Calculated properties

BEEF-vdW on rescaled rev-vdW-DF2 geometries run on Sn in place of one Al atom in the top plane of the Al-terminated θ-CuAl2(001) surface (remark: the same calculation in rev-vdW-DF2 missed its lab check on pure metals) finished: substitution energy referenced to solid α-Sn and solid Al = -0.24 eV, impurity segregation energy, E(this site) − E(same site type 4.7 Å deep) = -1.04 eV
rev-vdW-DF2 run on hexagonal MoSi₂(101̄1) surface (Si-terminated) containing one Ge-on-Mo point defect at a depth of 4.6 Å (remark: this method missed its lab check on pure metals) finished: Ge-for-Mo substitution energy vs. solid germanium and molybdenum = 4.52 eV
BEEF-vdW on rescaled rev-vdW-DF2 geometries run on substitutional I at the Co site 3.0 Å below the Co/Si-terminated CoSi(100) surface, I shifts off the site during geometry optimization (remark: the same calculation in rev-vdW-DF2 missed its lab check on pure metals; the clean slab may be magnetic; metastable, as a structure with a displaced host atom lies over 1 eV lower) finished: substitution energy with I referenced to HI(g) − ½ H₂(g) and Co to ferromagnetic bulk Co = 7.40 eV
RPBE on rescaled rev-vdW-DF2 geometries run on Ru in place of one Nb atom in the top plane of the Nb(110) surface (remark: the same calculation in rev-vdW-DF2 missed its lab check on pure metals) finished: Ru-for-Nb substitution energy vs. solid ruthenium and niobium = -0.74 eV, impurity segregation energy, E(this site) − E(same site type 4.6 Å deep) = 0.31 eV
r2SCAN+rVV10 on rescaled rev-vdW-DF2 geometries run on Ge substituting for one Al atom at a depth of 5.7 Å in Al-terminated NiAl(100) (remark: the same calculation in rev-vdW-DF2 missed its lab check on pure metals; the clean slab may be magnetic) finished: Ge-for-Al substitution energy vs. solid germanium and aluminum = 1.13 eV
rev-vdW-DF2 run on Hf in place of one Al atom in the top plane of the Al-terminated RuAl(100) surface (remark: this method missed its lab check on pure metals) finished: Hf-for-Al substitution energy vs. solid hafnium and aluminum = -0.06 eV, impurity segregation energy, E(this site) − E(same site type 5.8 Å deep) = 0.38 eV
rev-vdW-DF2 run on Cl_Ti in TiSi₂(131) (C54 phase, Si/Ti termination, site depth 2.8 Å), chlorine atom shifts off its nominal site on relaxing, crystal axes a < b < c (remark: this method missed its lab check on pure metals; metastable, as a structure with a displaced host atom lies over 1 eV lower) finished: Cl-for-Ti substitutional energy with μ(Cl) = E(HCl, gas) − ½E(H₂, gas) and μ(Ti) = E(solid Ti) per atom = 4.67 eV
rev-vdW-DF2 run on B substituting for one Cu atom in the first layer of the Cu(111) surface (remark: this method missed its lab check on pure metals) finished: ΔE_sub (B from BH₃(g) − 3/2 H₂(g), Cu to Cu(s)) = 0.44 eV, impurity segregation energy, E(this site) − E(same site type 4.1 Å deep) = -0.28 eV
r2SCAN+rVV10 on rescaled rev-vdW-DF2 geometries run on Ni_Al defect 2.7 Å beneath the Al-terminated (110) surface of γ-TiAl, (hkl) based on the 4-atom cell (remark: the same calculation in rev-vdW-DF2 missed its lab check on pure metals; the slab may have a lower magnetic state) finished: substitutional defect formation energy E_f (μ_Ni from ferromagnetic bulk Ni, μ_Al from bulk Al) = 0.49 eV, impurity segregation energy, E(this site) − E(same site type 5.5 Å deep) = -0.10 eV
RPBE on rescaled rev-vdW-DF2 geometries run on I in place of one Ru atom 2.1 Å below the Ru(0001) surface (remark: the same calculation in rev-vdW-DF2 missed its lab check on pure metals) finished: I-for-Ru substitutional energy with μ(I) = E(HI, gas) − ½E(H₂, gas) and μ(Ru) = E(solid Ru) per atom = 4.25 eV, impurity segregation energy, E(this site) − E(same site type 4.2 Å deep) = 0.07 eV
r2SCAN+rVV10 on rescaled rev-vdW-DF2 geometries run on N substituting for one Si atom at a depth of 4.1 Å in Si-terminated NbSi₂(101̄2), N shifts off the site during geometry optimization (remark: the same calculation in rev-vdW-DF2 missed its lab check on pure metals) finished: ΔE_sub (N from NH₃(g) − 3/2 H₂(g), Si to Si(s)) = 3.24 eV
RPBE on rescaled rev-vdW-DF2 geometries run on Mo substituting for one Rh atom in the first layer of the Rh(100) surface (remark: the same calculation in rev-vdW-DF2 missed its lab check on pure metals) finished: Mo-for-Rh substitution energy vs. solid molybdenum and rhodium = -0.17 eV, impurity segregation energy, E(this site) − E(same site type 3.7 Å deep) = 0.61 eV
rev-vdW-DF2 run on Pt replacing one Si atom at a depth of 0.6 Å in Ni-terminated δ-Ni₂Si(100), b < a < c setting (remark: this method missed its lab check on pure metals; the clean slab may be magnetic) finished: Pt-for-Si substitution energy vs. solid platinum and silicon = 1.95 eV
rev-vdW-DF2 run on single P-for-Ti substitution 4.0 Å under the terminating Al plane of Al₃Ti(110), P shifts off the site during geometry optimization (remark: this method missed its lab check on pure metals) finished: ΔE_sub (P from PH₃(g) − 3/2 H₂(g), Ti to Ti(s)) = 1.28 eV
rev-vdW-DF2 run on Cl substituting for one Al atom at a depth of 4.0 Å in Al-terminated Al₃Ta(110) (remark: this method missed its lab check on pure metals) finished: Cl-for-Al substitutional energy with μ(Cl) = E(HCl, gas) − ½E(H₂, gas) and μ(Al) = E(solid Al) per atom = 3.38 eV
RPBE on rescaled rev-vdW-DF2 geometries run on Sn substituting for one Pt atom in the first layer of the Pt(111) surface (remark: the same calculation in rev-vdW-DF2 missed its lab check on pure metals) finished: substitution energy referenced to solid α-Sn and solid Pt = -1.94 eV, impurity segregation energy, E(this site) − E(same site type 4.6 Å deep) = -0.70 eV